Calculated properties

Q: What does r2SCAN+rVV10 give for a C atom (in C5HF6O2; bonded to 3 F and C; one of 2 alike) of reacted hexafluoroacetylacetone (enol) (split into C5HF6O2 (on Ti) and H (on O)) on clean rutile TiO₂(110) surface (adsorbed at a surface density of 0.87 × 10¹⁴ per cm²) (remark: other products may be lower)?
A: The shortest bond length C-F is 1.33 Å, the longest bond length C-F is 1.35 Å, the bond length C-C is 1.54 Å and the height above the adsorbate-free surface's top heavy atom is 2.5 Å.